DFT results

With HSE06 on r2SCAN geometries, we obtain for MgZnO2 in space group Pmc2₁ doped to 1.3×10²¹ cm⁻³ with Al on the Mg sublattice (6.25% of sites) (ordered alloy, periodic array of neutral dopants, at the undoped r2SCAN lattice, no spin-orbit coupling) (remark: not checked against measurements) an electron Fermi energy (E_F − E_c) with the donors replaced by host atoms and their electrons compensated by jellium of 1.144 eV.